{"formula": "tetragonal ordered In0.8Ga0.2P", "sg": "I-4m2, tetragonal", "case": "(100) surface, 6.1 Å film", "xc": "r²SCAN", "surface energy σ [J/m2]": 0.79}
{"formula": "monoclinic Al6P5Sb", "sg": "C2, monoclinic", "case": "(100) surface, 11.8 Å film", "xc": "r²SCAN", "calculated minimum direct band gap [eV]": 1.201}
{"formula": "monoclinic MoNbGe4", "sg": "C2/m, monoclinic", "xc": "r²SCAN", "average DOS within approximately ±0.2 eV of the Fermi level [states/eV per atom]": 0.294}
{"formula": "LaCuAuGe2", "sg": "I-4m2", "case": "neutral Au-on-La antisite, 25-atom cell", "xc": "HSE06", "average DOS within approximately ±0.4 eV of the Fermi level [states/eV per atom]": 0.260}
{"formula": "rhombohedral Ag3TeSe3Br", "sg": "R3m, rhombohedral", "case": "point defect As_Se, 1 in 12", "xc": "vdW-DF-C09", "remark": "doubtful: it includes the strain energy of another functional's geometry", "substitutional energy [eV]": 0.86}
{"formula": "tetragonal ordered Hf0.8Zr0.2Co", "sg": "P4/mmm, tetragonal", "xc": "r²SCAN", "remark": "doubtful", "elastic tensor component C33 [GPa]": 264.6, "elastic tensor component C44 [GPa]": 77.50, "maximum local spin moment [μB]": 1.443, "Poisson's ratio (Hill)": 0.269, "longitudinal sound speed in the polycrystalline material [km s⁻¹]": 4.718, "polycrystalline shear wave velocity [km s⁻¹]": 2.652}
{"formula": "hexagonal SnTi3", "case": "point defect Pb_Sn, 1 in 6", "xc": "LDA", "average DOS within approximately ±0.4 eV of the Fermi level [states/eV per atom]": 1.284}
{"formula": "orthorhombic GaCuZr", "sg": "Imm2, orthorhombic", "case": "neutral point defect V_Ga, 24-atom cell", "xc": "HSE06", "average DOS within approximately ±0.4 eV of the Fermi level [states/eV per atom]": 0.545}
{"formula": "Sr2CoWO6", "sg": "I4/m", "case": "(100) surface, 8.3 Å film", "xc": "HSE06", "remark": "not the ground state", "net magnetization [Bohr magnetons per atom]": 0.30}
{"formula": "monoclinic PtPd3La4Si4", "sg": "C2, monoclinic", "xc": "AM05", "average DOS within approximately ±0.4 eV of the Fermi level [states/eV per atom]": 0.666}
{"formula": "rhombohedral Ti2Hf5C3N4", "sg": "R3m, rhombohedral", "case": "point defect Ge_C (next to 3 Hf and 3 Ti), 11.1% Ge", "xc": "r²SCAN", "remark": "doubtful: the average over energy may be far from the value at the Fermi level itself, and can even change the other way", "average DOS within approximately ±0.4 eV of the Fermi level [states/eV per atom]": 0.269}
{"formula": "rhombohedral InZn2Sr", "sg": "R3m, rhombohedral", "case": "neutral point defect B_i, 32-atom cell, from the pure elements", "xc": "PET-OMat-S (machine-learned potential)", "formation energy E_f [eV]": 1.64}
{"formula": "Mn2SiGe3", "sg": "Amm2", "xc": "PBEsol+DMFT", "remark": "not the ground state", "largest lasting magnetic moment of any d shell in the paramagnetic regime [μB]": 1.104, "max. d-shell μ_inst [μB]": 2.124, "quasiparticle mass enhancement factor m*/m_b": 3.306}
{"formula": "HfTiNbSi6", "sg": "Imm2", "case": "(110) surface, 4.6 Å film", "xc": "HSE06", "remark": "doubtful", "average DOS within approximately ±0.2 eV of the Fermi level [states/eV per atom]": 0.353}
{"formula": "Fe3PtNi2", "sg": "Cmmm", "case": "(100) surface, 3.6 Å film", "xc": "LDA", "average DOS within approximately ±0.2 eV of the Fermi level [states/eV per atom]": 0.960, "spin polarization near the Fermi level [%]": -61.96, "maximum local spin moment [μB]": 3.015}
{"formula": "monoclinic PtCo2", "sg": "C2/m, monoclinic", "case": "(100) surface, 7.7 Å film", "xc": "PBEsol+DMFT", "largest lasting magnetic moment of any d shell in the paramagnetic regime [μB]": 1.573, "max. d-shell μ_inst [μB]": 1.898, "quasiparticle mass enhancement factor m*/m_b": 3.242}